According to r²SCAN+rVV10//rev-vdW-DF2, Al(CH3)2 adsorbate on the Al-terminated θ-CuAl2(001) surface carrying 2.2 dmap nm⁻² (1.83 nm² cell, dmap: 1-dimethylamino-2-propoxide) (remark: the same calculation in rev-vdW-DF2 missed its lab check on clean surfaces; the surface itself rearranges) has a ΔEf (vs. Al(s), CH4(g), H2(g)) of 0.94 eV. According to RPBE//rev-vdW-DF2, Co(tmeda)(C2H4)Cl adsorbed on Co(0001) (tmeda: tetramethylethylenediamine) (remark: the same calculation in rev-vdW-DF2 missed its lab check; a bond is so stretched that an adsorbate may be little more than its pieces; some starts fell apart, so it may be short-lived) has a formation energy w.r.t. Co(s) + CH4(g) + NH3(g) + HCl(g) + H2(g) of 9.95 eV. At the RPBE//rev-vdW-DF2 level, Mo(cyclo[CCHCHCHCH]) adsorbed on Mo/Si-terminated tetragonal MoSi2(110) (remark: the same calculation in rev-vdW-DF2 missed its lab check) shows a ΔEf (vs. Mo(s), CH4(g), H2(g)) of 6.89 eV. At the DFT-r2SCAN level, N interstitial defect near the interface between SiO2 and the underlying Si3N4 (5.6 Å into the amorphous SiO2 from interface 1, bonded to 1 O + 1 Si at charge 0, bonded to 1 O + 2 Si at charge -1, Fermi level at the VBM of amorphous Si3N4, against N2 molecules) (remark: one site in one model; not checked against measurements) shows a defect formation energy in charge state 0 of 3.86 eV and a defect formation energy in charge state -1 of 5.78 eV. According to HSE06 (relaxed in HSE06), substitutional F on the O site in amorphous Ga-Zn-O (Ga:Zn = 1:1) (O site, originally CN = 4 with r(O–Ga) = 1.92, 1.96 Å and r(O–Zn) = 2.00, 2.21 Å, EC − EF = 0, w.r.t. ½F2 and ½O2) (remark: a learned potential made the glass; not checked against measurements; one site in one model) has a formation energy in charge state -1 of 0.37 eV. At the DFT-HSE06 level, an O vacancy near the interface of amorphous HfO2 on amorphous Al2O3 (0.1 Å into the amorphous Al2O3 from interface 1, at a site bonded to 1 Al + 2 Hf, Fermi level at the VBM of amorphous HfO2, against O2 molecules) (remark: one site in one model; a nearby site is lower; a lower state of another sort isn't counted; not checked against measurements) shows a defect formation energy in charge state +1 of 2.76 eV. At the HISS level, interstitial H near the interface of pseudomorphic Ge on Si(001) (depth 7.3 Å into Ge measured from interface 1, 2 Ge neighbours bonded at charge +1, 1 Ge at charge -1, Fermi energy at the Ge VBM, H2-molecule reference) (remark: one site in one model; a charge may be bound only by the small cell; not checked against measurements) shows a defect formation energy in charge state 0 of 2.13 eV. According to r²SCAN+rVV10//rev-vdW-DF2, atomic Rh adsorbed on Si-terminated MnP-type RhSi(011) (axes b < a < c) precovered with 15.2 Si per nm² (simulation cell of 1.58 nm² in the surface plane) (remark: the same calculation in rev-vdW-DF2 missed its lab check on clean surfaces) has a formation energy relative to the Rh bulk phase of -0.72 eV and a ΔΔE_ads vs. clean surface (positive = weaker binding) of -1.49 eV. At the rev-vdW-DF2 level, CH2C adsorbed on the (10-11) facet of Ni2Al3 with Al as the terminating layer (remark: this method missed its lab check) shows a reaction energy of formation from gaseous CH4 and gaseous H2 of 1.67 eV. According to rev-vdW-DF2, C2H5* on Mo(110) at an acac precoverage of 2.3 nm⁻² (1.75 nm² cell, acac: acetylacetonate) (remark: this method missed its lab check on clean surfaces; the layer has a lower arrangement that the search missed) has a reaction energy of formation from gaseous CH4 and gaseous H2 of 0.67 eV. At the DFT-r2SCAN level, H_i in the interfacial region of Si3N4 on Si(111) (0.6 Å into a-Si3N4 from interface 1, 1 N neighbours at q = +1, 1 Si neighbours at q = -1, EF = E_VBM(Si), vs. H2 molecules) (remark: one site in one model; its rebonding leaves an atom further out short of a bond; not checked against measurements) shows a defect formation energy in charge state 0 of 1.46 eV. At the r²SCAN+rVV10//rev-vdW-DF2 level, Al(N(CH3)2)2Cp adsorbed on Al-terminated D023-ZrAl3(110) (remark: the same calculation in rev-vdW-DF2 missed its lab check) shows a formation energy referenced to the free CpAl(N(CH3)2)2 molecule of -3.20 eV and a formation energy w.r.t. Al(s) + CH4(g) + NH3(g) + H2(g) of 7.25 eV. At the optB88-vdW//rev-vdW-DF2 level, SiH3SiH2SiH2 adsorbed on the CH2CHCH2-precovered Si-terminated NiSi2(111) surface (5.2 CH2CHCH2/nm²) (simulation cell of 1.15 nm² in the surface plane) (remark: the same calculation in rev-vdW-DF2 missed its lab check on clean surfaces; the surface itself rearranges; the layer has a lower arrangement that the search missed; the search may have missed a lower arrangement of the layer) shows a reaction energy of formation from gaseous SiH4 and gaseous H2 of 0.12 eV. At the RPBE//rev-vdW-DF2 level, cyclo[CCHCHCHCH] adsorbed on Al/Ir-terminated IrAl(110) precovered with 4.9 AlCl per nm² (1.02 nm² cell) (remark: the same calculation in rev-vdW-DF2 missed its lab check on clean surfaces; the layer rearranges into a higher form than its reference, and a lower one may exist) shows a reaction energy of formation from gaseous CH4 and gaseous H2 of 7.95 eV and a ΔΔE_ads vs. clean surface (positive = weaker binding) of 0.74 eV. According to optB88-vdW//rev-vdW-DF2, BHOC(CF3)(CHC(CF3)(O))* on Ir(100) (remark: the same calculation in rev-vdW-DF2 missed its lab check) has a formation energy w.r.t. BH3(g), H2O(g), CH4(g), HF(g) and H2(g) of 5.40 eV. According to DFT-HSE06, a-Ga2O3 with interstitial Cl (mean over 4 sites with 2 Ga around the defect's anion, Fermi level at the conduction band minimum, against ½Cl2) (remark: a learned potential made the glass; not checked against measurements) has a formation energy in charge state -1 of -1.25 eV.